We ran r2SCAN meta-GGA on VCrK2N4 (space group #82) and found that its volume per atom is 16 Å^3/atom.

We ran r²SCAN+rVV10 on Tl2US3 (space group P21/m) and found that its volume per atom is 28 Å^3/atom.

We ran r2SCAN meta-GGA on In2ZnRh3 (space group #123) and found that its volume per atom is 15 Å^3/atom.

When Pd2Zr3N (space group #65) is calculated with r2SCAN meta-GGA, the volume per atom is 17 Å^3/atom.